We ran HSE06 on In3SbS2 (space group Pmn21, orthorhombic) and found that its calculated band-gap energy (incl. SOC) is 0.00 eV.